Computed values

r²SCAN+rVV10 run on triclinic SnSc2O5 (P-1, no. 2) finished: cell volume per atom = 11.6 Å³/atom
r2SCAN meta-GGA run on Ni9Sn (P-3m1) finished: cell volume per atom = 11.4 Å³/atom
r2SCAN meta-GGA run on trigonal AlPt3O2 (P-3m1, no. 164) finished: cell volume per atom = 12.0 Å³/atom
r2SCAN meta-GGA run on orthorhombic MoZr2N3 (Cmcm, no. 63) finished: cell volume per atom = 11.3 Å³/atom
r²SCAN+rVV10 run on orthorhombic Cd3SeS2 (Fdd2, no. 43) finished: cell volume per atom = 26.1 Å³/atom
r²SCAN+rVV10 run on triclinic Mg3BiO5 (P-1, no. 2) finished: cell volume per atom = 11.1 Å³/atom
r2SCAN meta-GGA run on cubic Zn2CoSi (F-43m, no. 216) finished: cell volume per atom = 12.1 Å³/atom
r²SCAN+rVV10 run on trigonal HfAl2Se5 (P-3m1, no. 164) finished: cell volume per atom = 25.0 Å³/atom
r²SCAN+rVV10 run on monoclinic Cu5ThSb3 (P2_1/m, no. 11) finished: cell volume per atom = 18.8 Å³/atom
r2SCAN meta-GGA run on tetragonal PtCo2Re (I-4m2, no. 119) finished: cell volume per atom = 12.9 Å³/atom
r²SCAN+U run on rhombohedral VRuAl2O6 (R3, no. 146) finished: cell volume per atom = 9.4 Å³/atom
r²SCAN+U+rVV10 run on Mg3O2(TeO3) (P-1), no spin finished: cell volume per atom = 11.6 Å³/atom
r²SCAN+rVV10 run on rhombohedral SnAlMn4WTa (R3m, no. 160) finished: cell volume per atom = 15.2 Å³/atom
DFT (PBEsol) run on rhombohedral Ga2Co3 (R-3m, no. 166) finished: cell volume per atom = 11.5 Å³/atom
r²SCAN+rVV10 run on orthorhombic Zr3PbO2 (Cmcm, no. 63) finished: cell volume per atom = 17.9 Å³/atom
r²SCAN+rVV10 run on NiAuO2(NO3) (Pbca) finished: cell volume per atom = 12.0 Å³/atom
r2SCAN meta-GGA run on triclinic Al17O21N3 (P1, no. 1) finished: cell volume per atom = 9.2 Å³/atom
r²SCAN+rVV10 run on trigonal MoCu2Te4 (P3m1, no. 156), NSP calculation finished: cell volume per atom = 24.6 Å³/atom
r²SCAN+rVV10 run on monoclinic Ta2TiO7 (P2_1/c, no. 14), NSP calculation finished: cell volume per atom = 11.4 Å³/atom
r2SCAN meta-GGA run on SrNi2C2 (P4/mbm) finished: cell volume per atom = 16.1 Å³/atom
r²SCAN+rVV10 run on Ir2VO7 (P-1) finished: cell volume per atom = 10.4 Å³/atom
r2SCAN meta-GGA run on monoclinic ZnV2Si3 (C2, no. 5) finished: cell volume per atom = 13.0 Å³/atom
r²SCAN+rVV10 run on MgZnSb2 (P42/mmc) finished: cell volume per atom = 32.1 Å³/atom
r²SCAN+rVV10 run on monoclinic RhGa2CuS5 (Cm, no. 8) finished: cell volume per atom = 18.9 Å³/atom